DFT results

single Sb atom on freestanding monolayer 1H-TaS₂ with an O_S substitutional defect in the upper face (where it lands from above, in a periodic sheet of 48 atoms) was studied in rev-vdW-DF2, where its work function on the adatom side of the sheet equals 5.38 eV.
Within r2SCAN ΔSCF, an O atom (neighbours Ga at 1.90 Å (which has 4 O), Zn at 1.97 Å (4 O), In at 2.24 Å (5 O), In at 2.28 Å (6 O)) in InGaZnO₄ quenched into the amorphous state at 270 K ps⁻¹ (defect-free, quenched sample 8) (remark: not checked against measurements; a learned potential made the glass) is found to have a ΔEB(O 1s) with respect to the pristine-film O average of 0.71 eV.
Within transition-state theory on r2SCAN+rVV10, a single Pt adatom on Cu(111) (remark: this method missed its lab check on barriers; only a scale, as the barrier is under 3 kT) is found to have a hopping rate per path in the easiest direction at 25 °C of 2.6e+11 s⁻¹, a hopping rate per path in the easiest direction at 100 °C of 3.9e+11 s⁻¹, a hopping rate per path in the easiest direction at 250 °C of 6.1e+11 s⁻¹ and a hopping rate per path in the easiest direction at 400 °C of 7.9e+11 s⁻¹.
Within rev-vdW-DF2, an ordered monolayer of the thiol C11H24OS (R-SH → RS* + H*, R = 11-hydroxyundecyl, H* on a surface anion) on bare anatase TiO2(101) (2.58 molecules per nm², 1 per cell) (remark: this kind of calculation missed its lab check; such changes were mostly too negative; protons moved, so the layer isn't quite the equation's product) is found to have a work function shift ΔΦ on coating (vacuum-level step, excluding band bending) of -1.65 eV.
the reaction Ru(dmbd)(CO)3(g) + 6 NH3(g) → Ru(s) + 6 HCN(g) + 3 CO(g) + 11 H2(g) (dmbd: 2,3-dimethylbutadiene) was studied in r2SCAN+rVV10//rev-vdW-DF2 (remark: this method missed its lab check, putting depositions too far uphill), where its electronic energy of reaction equals 18.08 eV, its free energy of reaction, ΔGr, at 200 °C and a partial pressure of 1 bar for each gas equals 7.07 eV, its free energy of reaction, ΔGr, at 300 °C and a partial pressure of 1 bar for each gas equals 5.34 eV and its free energy of reaction, ΔGr, at 400 °C and a partial pressure of 1 bar for each gas equals 3.58 eV.
An In atom (bonded to 6 O; 3.54 Å from the defect) at an O vacancy holding one H (charge +1; as H on metal; the missing O was bonded to 4 In; nearest metals In at 2.1 Å, In at 2.2 Å, In at 2.3 Å, In at 2.6 Å and In at 3.5 Å) in amorphous In-Ga-Zn-O (In:Ga:Zn = 10:1:1) was studied in r2SCAN meta-GGA (remark: not checked against measurements; a learned potential made the glass; without the cell's charged background, about 0.2 eV higher per unit of positive charge; with the core hole its sign may differ), where its initial-state contribution to the In 1s binding energy shift from the average over In atoms in the defect-free film equals -0.08 eV and its ΔEB(In 1s, initial state) with respect to the same site in the defect-free cell equals -0.08 eV.
gaseous ZrCp(NH2)⁻ (doublet, anion of: amido(cyclopentadienyl)zirconium) was studied in ωB97X-D3(BJ) (remark: a ground state's spin is unsure), where its zero point energy (ZPE) equals 2.880 eV.
Within harmonic transition-state theory on RPBE//rev-vdW-DF2, MoOCl₄(a) → MoOCl₃(a) + Cl(a) on the Mo(321) surface with a preadsorbed oxygen density of 10.8 atoms/nm² (1.11 nm² cell) (remark: the layer rearranges into a higher form than its reference, and a lower one may exist; it may split as it lands; the barrier may be too high, as the path starts above the reactants' lowest state; may be too fast, as any rise to the separated fragments isn't counted) is found to have a base-10 logarithm of the forward reaction rate constant in s⁻¹ at 200 °C of 6.1, a base-10 logarithm of the forward reaction rate constant in s⁻¹ at 300 °C of 7.3 and a base-10 logarithm of the forward reaction rate constant in s⁻¹ at 400 °C of 8.1.
Within r2SCAN on r2SCAN+rVV10 geometries, a surface Ir atom (bonded to 9 Ir, and to 2 C of the adsorbate; 0.1 Å above the adsorbate-free surface's top heavy atom; one of 2 alike) beside intact adsorbed pyridine on bare (111)-oriented iridium surface (coverage 0.98 per nm²) is found to have a Bader effective charge of iridium in the ground state of 0.04 e and a QTAIM charge of Ir in the presence of the core hole, including the hole's charge of -0.11 e.
Butanethiol adsorbed on (101)-oriented α-cristobalite SiO₂ capped with 4.9 OCH₃ per nm² of surface (1.63 nm² cell) was studied in transition-state theory on HSE06-D3(BJ)//r2SCAN+rVV10 (remark: not checked against measurements), where its log10 of the first-order rate constant for molecular desorption in s⁻¹ at 150 °C equals 12.3.
Within PBEsol on rescaled r2SCAN geometries, cubic RuAl in Pm-3m, no. 221 (remark: not checked against measurements) is found to have a bulk Sharvin conductance per unit area in the [001] direction at room temperature of 1.28 ×10¹⁵ S/m².
Within r2SCAN+rVV10, the reaction Si-CH3 + NH3 → Si-NH2 + CH4 of one molecule with one Si-CH3 bond in organosilica glass (SiCOH) with equimolar CH3 and Si (model composition Si₂₂C₂₂O₃₃H₆₆) (at one 1.84 Å bond picked for a low transition state, with the attacked Si bonded to 3 O and 1 C, and the leaving C to 3 H and 1 Si at angles of 110°, 111° and 113° to the bond) (remark: not checked against measurements; the glass is a bond-switching model) is found to have an E(pre-reaction complex) − E(empty glass) − E(free molecule) of -0.16 eV.
the neutral complex [Ni(C₂H₄NO₂)₂(H₂O)₂] in water (octahedral, triplet, ligand bound by 2 amine N and 2 carboxyl O; ligand, in any protonation state: glycinate) was studied in B3LYP-D4/C-PCM with no outer waters, where its d(O–H) of the most positively charged hydrogen equals 0.971 Å, its ZPVE equals 497.7 kJ/mol and its coordination number of Ni equals 6.
MoO2Cl2 adsorbed on a full inhibitor layer of hexanethiol (bound by HexSH + OH* → C6H13S* + H2O; 4.5 per nm²) on a-Al₂O₃ (7.2 OH/nm²) (1.11 nm² cell, gas at 10 Pa) was studied in transition-state theory on ωB97M-V//r2SCAN+rVV10 (remark: not checked against measurements; one patch of a glass that a learned potential made; the slab has a lower form; with estimated vibrations), where its log10(θ) at adsorption-desorption equilibrium for the intact molecule, 400 °C, reactions ignored equals -10.2.
Within ωB97M(2)//PBE0-D3(BJ), the gas-phase reaction ZrF(NMe2)3 → Zr(NMe2)3 + F (remark: not checked against measurements) is found to have a bond dissociation energy at 298 K (as an enthalpy) of 658.5 kJ/mol.
an isolated pair of neutral As and Ru atoms (lowest electronic state found, relative to the separate atoms) was studied in scalar-relativistic LDA (remark: not checked against measurements), where its interaction energy ΔE_int at 0.3 Å equals 9055.4 eV, its interaction energy ΔE_int at 0.35 Å equals 6039.3 eV, its interaction energy ΔE_int at 0.4 Å equals 4204.1 eV, its interaction energy ΔE_int at 0.45 Å equals 3044.5 eV, its interaction energy ΔE_int at 0.5 Å equals 2185.1 eV and its interaction energy ΔE_int at 0.6 Å equals 1153.2 eV.
Within CCSD(T)//PBE0-D3(BJ), the gas-phase reaction Al(C2H5)2(dmap) → Al(dmap) + CH3CH2CH2CH3 (dmap: 1-dimethylamino-2-propoxide) (remark: not checked against measurements) is found to have an enthalpy of reaction at 298 K of 130.9 kJ/mol.
An O atom (bonded to 3 Ga; 3.63 Å from the defect) at an O vacancy holding two H (charge +2; as one H on metal and a hydroxyl; the missing O was bonded to 4 Ga; nearest metals Ga at 1.8 Å, Ga at 2.1 Å, Ga at 2.2 Å, Ga at 2.4 Å and Ga at 3.3 Å) in amorphous Ga₂O₃ was studied in LAK on r2SCAN geometries (remark: such values missed their lab check; a learned potential made the glass), where its electric quadrupole coupling constant C_Q of the O-17 nucleus equals 5.01 MHz.
Within r2SCAN (VASP), Zr on Si's site at the quadruple Shockley stacking fault (4,4) on (0001) in SiC in P63mc (4H polytype, Zhdanov numbers counted towards the Si face, charge 0) is found to have a ΔV_rel at a site remote from the fault plane of 10.8 Å3.
AlH2(N(CH3)2) adsorbed on Al/Rh-terminated RhAl(110) was studied in r2SCAN+rVV10//rev-vdW-DF2 (remark: the same calculation in rev-vdW-DF2 missed its lab check on binding energies), where its harmonic-oscillator adsorption free energy at 10 Pa, 200 °C equals -2.49 eV, its harmonic-oscillator adsorption free energy at 10 Pa, 300 °C equals -2.25 eV and its harmonic-oscillator adsorption free energy at 10 Pa, 400 °C equals -2.01 eV.
a free-standing (0001) film of 4 cation layers cut from hexagonal (P-3m1) La2O3 (indexed on a 3.9 × 3.9 × 6.1 Å cell, 2×2 cell, with 5 H2O taken up on each face per 53 Å² cell) was studied in r2SCAN on r2SCAN+rVV10 geometries (remark: not checked against measurements; the film left that phase as it relaxed, and what it became depends on the search; the phase may yet survive in DFT), where its slab energy in excess of the bulk crystal and free H₂O at 0 K, divided by the total area of both surfaces equals -1.051 J/m^2 and its energy relative to the bulk hexagonal (P-3m1) phase and free H2O at 0 K equals -438.1 meV per cation.
the gas-phase reaction Hf(N(CH3)2)3Cp + Si(NH2)4 → Hf(NHSi(NH2)3)(N(CH3)2)3 + CpH (second reactant: a molecular model of an amino group; surface modeled: silicon nitride) was studied in PW6B95-D3(BJ)//ωB97X-D3(BJ) (remark: not checked against measurements; the new group bends back onto the metal, which a surface may not allow), where its ΔH_rxn at 298 K equals 44.6 kJ/mol.
Within PBE0-D3(BJ), the gas-phase reaction BCl3(thf) → BCl3 + THF (thf: tetrahydrofuran) is found to have a length of the B-O bond to the dissociating ligand before dissociation of 1.574 Å, a cumulative Wiberg-Mayer bond order of the leaving ligand to the remaining fragment of 0.63, a compliance-based force constant of the bond that breaks of 162 N/m, a Bader charge of the leaving ligand in the reactant of 0.04 e and a vertical electronic dissociation energy (unrelaxed fragments) of 190 kJ/mol.
Within r2SCAN meta-GGA, S on O's site in monoclinic HfO2 in P21/c (on the O site with 3 Hf neighbours at a mean 2.08 Å, net spin 0 μB at charge +6 and 1 μB at charge +5, in a metastable form at charge +5) (remark: it has rearranged away from the named sites; the same atoms are lower as another defect; one charge is never the lowest (negative U); an unsure charge correction; the host also self-traps holes; such energies were too low in their lab check) is found to have a vertical photoionization energy for hole emission from charge state +6 of 3.50 eV.
the gas-phase dissociation ScH(vinyl)2 → Sc(vinyl)2 + H was studied in B2GP-PLYP-D3(BJ)//ωB97X-D3(BJ) (remark: not checked against measurements), where its ΔE_diss(0 K) equals 3.18 eV.
Within PBE0-D3(BJ)//ωB97X-D3(BJ), the encounter complex of TiCl₄ and (CH₃)₃CNH₂ in the gas-phase protolysis yielding Ti((CH₃)₃CNH)Cl₃ and HCl (singlet) (remark: not checked against measurements) is found to have an enthalpy relative to the separated reactants at 298 K of -68.0 kJ/mol.
Within HSE06 on r2SCAN geometries, an O atom (bonded to 1 Ga and 2 Zn; 3.77 Å from the defect) at interstitial H (charge +1; as a hydroxyl; nearest metals In at 2.6 Å, In at 2.7 Å, Zn at 2.9 Å, In at 3.2 Å and In at 3.3 Å) in amorphous In-Ga-Zn-O (In:Ga:Zn = 4:2:3) (remark: such values missed their lab check; a learned potential made the glass) is found to have an electric quadrupole coupling constant C_Q of the O-17 nucleus of 4.55 MHz.
Within rev-vdW-DF2, Ti(NH₂)F₂(ads) → TiF₂(ads) + NH₂(ads) on mixed-terminated (N/Ti) TiN(100) is found to have a transition-state Ti–N bond length for the bond being broken of 2.96 Å, an abs(ν_imag) at the TS, rigid slab of 246 1/cm, a net Bader charge of the adsorbate at the transition state of -0.64 e and a ΔZPE‡ (forward) of -0.02 eV.
parkerite-type Ni₃Bi₂S₂ (r2SCAN structure, axes c < b < a) was studied in r2SCAN meta-GGA, where its ratio λ/⟨σ⟩ of mean free path to direction-averaged conductivity (constant λ) equals 21.5 ×10⁻¹⁶ Ω m².
Within r2SCAN+rVV10, Zn and Ge co-doped wurtzite AlN (4.17% and 4.17% of cation sites, respectively) (stress-free, one quasi-random Al44Zn2Ge2N48 cell) is found to have an average Born dynamical charge of Al transverse to the c axis of 2.54 e, a mean c-axis Born effective charge of Al of 2.69 e, an average Born dynamical charge of Zn transverse to the c axis of 1.73 e, a mean c-axis Born effective charge of Zn of 1.88 e, an average Born dynamical charge of Ge transverse to the c axis of 2.98 e and a mean c-axis Born effective charge of Ge of 3.21 e.
N₂ on the mixed aluminum/scandium-terminated Al₃Sc (111) surface was studied in detailed balance with unit sticking on rev-vdW-DF2 (remark: this method missed its lab check on binding energies), where its log₁₀ of the desorption rate coefficient in s⁻¹ at 200 °C equals 7.7, its log₁₀ of the desorption rate coefficient in s⁻¹ at 300 °C equals 9.3 and its log₁₀ of the desorption rate coefficient in s⁻¹ at 400 °C equals 10.4.
Within DD-RSH-CAM, a Ta_In center in zincblende InAs in F-43m, no. 216 (remark: a further charge may be stable; this method missed its lab check) is found to have a maximum stable charge state, q_max of 2 e and a lower end of the stable charge-state range of 0.00 e.